Calculations on orthorhombic Sc₃Sb₂Te in #71 with PBEsol + SOC yield a ħω_ph at 50% of cumulative ρ(77 K) of 14 meV. Calculations on orthorhombic BaAuAl₂ in #63 with r2SCAN yield a ħω_ph at 50% of cumulative ρ(77 K) of 10 meV. With r2SCAN, we obtain for orthorhombic NbTe₃ in #63 a ħω_ph at 50% of cumulative ρ(77 K) of 10 meV. Calculations on rhombohedral Ca₂Ni₃Cu in #166 with r2SCAN yield a ħω_ph at 50% of cumulative ρ(77 K) of 17 meV. With r2SCAN, we obtain for MoSi2-type Ti₂Pd in #139 a ħω_ph at 50% of cumulative ρ(77 K) of 12 meV. With r2SCAN, we obtain for C49 zirconium disilicide a ħω_ph at 50% of cumulative ρ(77 K) of 22 meV. Calculations on tetragonal LaNi₂P₂ in #139 with r2SCAN yield a ħω_ph at 50% of cumulative ρ(77 K) of 12 meV. Calculations on orthorhombic Sc₄Bi₃Te in #65 with r2SCAN yield a ħω_ph at 50% of cumulative ρ(77 K) of 19 meV. With PBEsol + SOC, we obtain for rhombohedral PtSnSi in #166 a ħω_ph at 50% of cumulative ρ(77 K) of 7.0 meV. With r2SCAN, we obtain for orthorhombic Ho₂Ni₂Pb in #65 a ħω_ph at 50% of cumulative ρ(77 K) of 8.8 meV. Calculations on orthorhombic LaRu₂PN in #63 with r2SCAN yield a ħω_ph at 50% of cumulative ρ(77 K) of 12 meV. Calculations on orthorhombic erbium monosilicide in #63 with r2SCAN yield a ħω_ph at 50% of cumulative ρ(77 K) of 13 meV. With r2SCAN, we obtain for hexagonal TbPtIn in #189 a ħω_ph at 50% of cumulative ρ(77 K) of 10 meV. With PBEsol + SOC, we obtain for Zr5SiSb3 in P63/mcm a ħω_ph at 50% of cumulative ρ(77 K) of 16 meV. With r2SCAN, we obtain for LaNiZnSn2 in P4/nmm a ħω_ph at 50% of cumulative ρ(77 K) of 9.3 meV. With PBEsol + SOC, we obtain for tetragonal LaIr₂GeSi in #107 a ħω_ph at 50% of cumulative ρ(77 K) of 13 meV. With r2SCAN, we obtain for rhombohedral nickel carbide a ħω_ph at 50% of cumulative ρ(77 K) of 16 meV. Calculations on cubic Ba₄Bi₃ in #220 with r2SCAN yield a ħω_ph at 50% of cumulative ρ(77 K) of 6.4 meV. With r2SCAN, we obtain for Hf4C3N in Pm-3m a ħω_ph at 50% of cumulative ρ(77 K) of 17 meV. With r2SCAN, we obtain for cubic Li₂AgPb in #216 a ħω_ph at 50% of cumulative ρ(77 K) of 5.5 meV. With r2SCAN, we obtain for monoclinic TiNb₅C₄ in #12 a ħω_ph at 50% of cumulative ρ(77 K) of 19 meV. With r2SCAN, we obtain for tetragonal TbCo₂Si₂ in #139 a ħω_ph at 50% of cumulative ρ(77 K) of 14 meV. With r2SCAN, we obtain for Ru2B3 in P63/mmc a ħω_ph at 50% of cumulative ρ(77 K) of 25 meV. With r2SCAN, we obtain for tetragonal tantalum disilicide in #139 a ħω_ph at 50% of cumulative ρ(77 K) of 18 meV.